{"compound": "F⁻-induced scission of the Ge-H bond of GeH(GeH3)(OH)-H (a Ge model cluster) in water", "system": "3 additional explicit water molecules, 1 M etchant, associative mechanism", "method": "r²SCAN-D4/SMD//B3LYP-D4", "remark": "this method missed its lab check; in ωB97M-V/SMD it lies below a neighboring minimum, so is no barrier from that side", "Gibbs energy of the third transition state relative to the separated reactants (H transfer, 25 °C) [kJ/mol]": 119.1}